HSE run on orthorhombic HfPt3Pd4 (Immm), (010) facet, t_film = 4.0 Å finished: work function = 4.91 eV
HISS run on cubic Sc2RuNi (Fm-3m), (110) facet, t_film = 4.4 Å (remark: doubtful) finished: work function = 3.69 eV
HSE run on hexagonal La3FeGa3Ge2 (P-62m), (10-10) facet, t_film = 6.2 Å finished: work function = 3.35 eV
r²SCAN run on Nb3Au2, (110) film, about 10 Å thick, with Ta for the outermost Nb finished: work function = 4.84 eV